Computed values

Formula  Symmetry  System  Functional  Energy of formation [eV/atom]
MnCoPt2Pd2Ni2  Pmmm  1 + 1 superlattice  PET-OMat-S (machine-learned potential)  -0.13